Calculated properties

crystalline InAlP2 (P-4m2) with 3.4×10²⁰ cm⁻³ of Cd impurities at 3.12% Al-site occupancy, ordered alloy supercell, periodic charge-neutral doping, pristine r2SCAN lattice constants, SOC not included by TASK on r2SCAN geometries (remark: not checked against measurements) -> impurity scattering potential for holes (rms matrix element times cell volume) at q = 0.48 Å⁻¹ and 0.17 eV from the valence band edge 180 eV Å³
Tl-doped 4H-SiC (P6₃mc, 1.56% of C sites substituted, 7.6×10²⁰ cm⁻³), neutral dopant in a periodic supercell, hexagonal site with 4 Si neighbors, undoped r2SCAN lattice parameters, 3m site symmetry, without SOC by HSE06 on r2SCAN geometries (remark: not checked against measurements; another form is close in energy, and other methods may prefer it) -> impurity scattering potential for holes (rms matrix element times cell volume) at q = 0.59 Å⁻¹ and 0.14 eV from the valence band edge 110 eV Å³
ZnSe (F-43m) with a substitutional phosphorus concentration of 1.4×10²¹ cm⁻³ (6.25% of the selenium sublattice), regularly spaced neutral dopants, constrained to the pristine r2SCAN cell, no SO coupling by LAK on r2SCAN geometries (remark: not checked against measurements) -> impurity scattering potential for holes (rms matrix element times cell volume) at q = 0.78 Å⁻¹ and 0.21 eV from the valence band edge 100 eV Å³
GaP (F-43m) with Si on 3.12% of the P sites (7.7×10²⁰ cm⁻³), periodic array of neutral dopants, at the undoped r2SCAN lattice, no spin-orbit coupling by LAK on r2SCAN geometries (remark: not checked against measurements) -> impurity scattering potential for holes (rms matrix element times cell volume) at q = 0.58 Å⁻¹ and 0.27 eV from the valence band edge 100 eV Å³
Mn-doped GaAs (F-43m, 6.9×10²⁰ cm⁻³, 3.12% of Ga sites substituted), neutral dopants in a periodic supercell, lattice constants fixed at the undoped r2SCAN values, -43m site symmetry, without SOC by TASK on r2SCAN geometries (remark: not checked against measurements) -> impurity scattering potential for holes (rms matrix element times cell volume) at q = 0.55 Å⁻¹ and 0.27 eV from the valence band edge 97 eV Å³
BP (F-43m) with a substitutional silicon concentration of 1.3×10²¹ cm⁻³ (3.12% of the phosphorus sublattice), regularly spaced neutral dopants, constrained to the pristine r2SCAN cell, no SO coupling by DFT-r2SCAN (remark: not checked against measurements) -> impurity scattering potential for holes (rms matrix element times cell volume) at q = 0.69 Å⁻¹ and 0.43 eV from the valence band edge 60 eV Å³